Compound	Space group	Functional	Result
rhombohedral CuEuF6	#148	r2SCAN	n-type DOS effective mass 24 m_0; effective density of states for electrons at T = 300 K 2.9e+21 cm⁻³; energy separation to the next conduction band of the same spin 0.26 eV; m_h 20 m_0; hole density-of-states effective mass 17 m_0; hole effective density of states (Nv) at 300 K 1.8e+21 cm⁻³
monoclinic YNaCsCl5	#15	r²SCAN+rVV10	n-type DOS effective mass 3.3 m_0; effective density of states for electrons at T = 300 K 1.5e+20 cm⁻³; energy difference between the first and second conduction bands 0.12 eV; m_h 5.9 m_0; hole density-of-states effective mass 9.2 m_0; hole effective density of states (Nv) at 300 K 7e+20 cm⁻³
monoclinic UFr2S3	#12	r²SCAN+rVV10	n-type DOS effective mass 6.8 m_0; effective density of states for electrons at T = 300 K 4.5e+20 cm⁻³; energy separation to the next conduction band of the same spin 0.06 eV; separation between E_c↑ and E_c↓ 1.01 eV; m_h 5.4 m_0; hole density-of-states effective mass 7.2 m_0
rhombohedral PuNa2CsF6	#146	r2SCAN	n-type DOS effective mass 23 m_0; effective density of states for electrons at T = 300 K 2.7e+21 cm⁻³; energy separation to the next conduction band of the same spin 0.09 eV; separation between E_c↑ and E_c↓ 1.15 eV; hole density-of-states effective mass 34 m_0; hole effective density of states (Nv) at 300 K 4.9e+21 cm⁻³
monoclinic BiBaBSe4	#12	r²SCAN+rVV10	n-type DOS effective mass 3.5 m_0; effective density of states for electrons at T = 300 K 1.7e+20 cm⁻³; energy difference between the first and second conduction bands 0.02 eV; m_h 0.67 m_0; hole density-of-states effective mass 0.92 m_0; hole effective density of states (Nv) at 300 K 2.2e+19 cm⁻³
AlNpF6	Fm-3m	r2SCAN	n-type DOS effective mass 18 m_0; effective density of states for electrons at T = 300 K 1.9e+21 cm⁻³; energy separation to the next conduction band of the same spin 0.00 eV; separation between E_c↑ and E_c↓ 0.71 eV; hole density-of-states effective mass 22 m_0; hole effective density of states (Nv) at 300 K 2.7e+21 cm⁻³
triclinic C15H12ClN3O	#2	r²SCAN+rVV10	n-type DOS effective mass 8.5 m_0; effective density of states for electrons at T = 300 K 6.2e+20 cm⁻³; energy difference between the first and second conduction bands 0.09 eV; m_h 16 m_0; hole density-of-states effective mass 11 m_0; hole effective density of states (Nv) at 300 K 9.5e+20 cm⁻³
Ba2Sr2P2O	I4/mmm	r²SCAN+rVV10	n-type DOS effective mass 0.34 m_0; effective density of states for electrons at T = 300 K 5e+18 cm⁻³; energy difference between the first and second conduction bands 1.40 eV; m_h 0.42 m_0; hole density-of-states effective mass 0.91 m_0; hole effective density of states (Nv) at 300 K 2.2e+19 cm⁻³
monoclinic CrPbF5	#15	r²SCAN+U	n-type DOS effective mass 8.8 m_0; effective density of states for electrons at T = 300 K 6.5e+20 cm⁻³; energy separation to the next conduction band of the same spin 0.00 eV; m_h 6.5 m_0; hole density-of-states effective mass 7.2 m_0; hole effective density of states (Nv) at 300 K 4.8e+20 cm⁻³
GeVO(PO4)	P-1	r²SCAN+U	n-type DOS effective mass 20 m_0; effective density of states for electrons at T = 300 K 2.2e+21 cm⁻³; energy separation to the next conduction band of the same spin 0.10 eV; m_h 8.6 m_0; hole density-of-states effective mass 8.5 m_0; hole effective density of states (Nv) at 300 K 6.2e+20 cm⁻³
monoclinic AlK3O3	#12	r2SCAN	n-type DOS effective mass 0.46 m_0; effective density of states for electrons at T = 300 K 7.9e+18 cm⁻³; energy difference between the first and second conduction bands 2.44 eV; m_h 18 m_0; hole density-of-states effective mass 14 m_0; hole effective density of states (Nv) at 300 K 1.3e+21 cm⁻³
K2CeAcO4	P2/m	r²SCAN+U	n-type DOS effective mass 0.65 m_0; effective density of states for electrons at T = 300 K 1.3e+19 cm⁻³; energy separation to the next conduction band of the same spin 0.03 eV; hole density-of-states effective mass 30 m_0; hole effective density of states (Nv) at 300 K 4.2e+21 cm⁻³; energy separation to the next valence band of the same spin 2.51 eV
triclinic C24H38N8O8	#2	r²SCAN+rVV10	n-type DOS effective mass 9.2 m_0; effective density of states for electrons at T = 300 K 7e+20 cm⁻³; energy difference between the first and second conduction bands 1.02 eV; m_h 13 m_0; hole density-of-states effective mass 8.2 m_0; hole effective density of states (Nv) at 300 K 5.9e+20 cm⁻³
Y(NH3)5(BH4)3	P63	r²SCAN+rVV10	n-type DOS effective mass 6.8 m_0; effective density of states for electrons at T = 300 K 4.4e+20 cm⁻³; energy difference between the first and second conduction bands 0.00 eV; m_h 2.4 m_0; hole density-of-states effective mass 4.1 m_0; hole effective density of states (Nv) at 300 K 2.1e+20 cm⁻³
orthorhombic Ce4O3Cl4	#25	r²SCAN+U	n-type DOS effective mass 2.0 m_0; effective density of states for electrons at T = 300 K 6.9e+19 cm⁻³; energy separation to the next conduction band of the same spin 0.13 eV; separation between E_c↑ and E_c↓ 0.28 eV; m_h 4.4 m_0; hole density-of-states effective mass 3.0 m_0
cubic VMgTlO4	#216	r2SCAN	n-type DOS effective mass 7.3 m_0; effective density of states for electrons at T = 300 K 4.9e+20 cm⁻³; energy difference between the first and second conduction bands 0.10 eV; m_h 2.7 m_0; hole density-of-states effective mass 13 m_0; hole effective density of states (Nv) at 300 K 1.2e+21 cm⁻³
CuWO4	P-1	r2SCAN	n-type DOS effective mass 17 m_0; effective density of states for electrons at T = 300 K 1.7e+21 cm⁻³; energy separation to the next conduction band of the same spin 0.00 eV; m_h 7.4 m_0; hole density-of-states effective mass 8.7 m_0; hole effective density of states (Nv) at 300 K 6.4e+20 cm⁻³
Na2ReF6	P42/mnm	r2SCAN	n-type DOS effective mass 11 m_0; effective density of states for electrons at T = 300 K 9.5e+20 cm⁻³; energy separation to the next conduction band of the same spin 0.00 eV; separation between E_c↑ and E_c↓ 1.51 eV; m_h 18 m_0; hole density-of-states effective mass 11 m_0
monoclinic ZnAgPO4	#4	r2SCAN	n-type DOS effective mass 0.44 m_0; effective density of states for electrons at T = 300 K 7.3e+18 cm⁻³; energy difference between the first and second conduction bands 2.05 eV; m_h 13 m_0; hole density-of-states effective mass 13 m_0; hole effective density of states (Nv) at 300 K 1.2e+21 cm⁻³
orthorhombic ScAuGeS3	#63	r2SCAN	n-type DOS effective mass 1.3 m_0; effective density of states for electrons at T = 300 K 3.7e+19 cm⁻³; energy difference between the first and second conduction bands 0.00 eV; m_h 0.36 m_0; hole density-of-states effective mass 0.48 m_0; hole effective density of states (Nv) at 300 K 8.2e+18 cm⁻³
monoclinic C4H14Cl2N2OV	#15	r²SCAN+rVV10	n-type DOS effective mass 8.9 m_0; effective density of states for electrons at T = 300 K 6.6e+20 cm⁻³; energy separation to the next conduction band of the same spin 0.00 eV; separation between E_c↑ and E_c↓ 0.47 eV; m_h 11 m_0; hole density-of-states effective mass 9.0 m_0
CaMgP2Se6	R3	r²SCAN+rVV10	n-type DOS effective mass 3.2 m_0; effective density of states for electrons at T = 300 K 1.4e+20 cm⁻³; energy difference between the first and second conduction bands 0.39 eV; m_h 1.6 m_0; hole density-of-states effective mass 5.1 m_0; hole effective density of states (Nv) at 300 K 2.9e+20 cm⁻³
monoclinic BiNdO4	#13	r2SCAN	n-type DOS effective mass 0.43 m_0; effective density of states for electrons at T = 300 K 7.2e+18 cm⁻³; energy difference between the first and second conduction bands 1.58 eV; m_h 3.6 m_0; hole density-of-states effective mass 4.1 m_0; hole effective density of states (Nv) at 300 K 2.1e+20 cm⁻³
CsNa2Y2(BO3)(PO4)2	Cmcm	r2SCAN	n-type DOS effective mass 0.50 m_0; effective density of states for electrons at T = 300 K 8.8e+18 cm⁻³; energy difference between the first and second conduction bands 0.99 eV; m_h 2.8 m_0; hole density-of-states effective mass 7.0 m_0; hole effective density of states (Nv) at 300 K 4.7e+20 cm⁻³